Calculated properties

At the DFT-HSE06 level, orthorhombic CaZrO3 (Pnma) (+1.6% uniaxial strain along [010], other dimensions held) shows a strong-absorption edge at α = 10 × 10⁴ cm⁻¹ of 5.873 eV, a 589 nm reflectivity of 11.27 %, an index of refraction n for 589 nm light of 2.011, a k (589 nm) of 0.000, an index of refraction n for 193 nm light of 2.814 and a k (193 nm) of 0.490. In the lab, unstrained CaZrO3 (orthorhombic perovskite, Pnma) shows a refractive index of 2.05 (at 589 nm, least principal value).
According to DFT-HSE06, SrGe2I6 (#12) ((001) in-plane biaxial strain of -2%) has a calculated minimum direct band gap of 3.140 eV.
According to DFT-r2SCAN, InCuO (#11) (under 3 GPa pressure) has a maximum distance from Cu to its first-shell neighbors of 1.878 Å and a volume change of -5.932 %.
According to DFT-PBEsol, Li2MnGeSe4 (#121) has a volume of 23 Å³ per atom.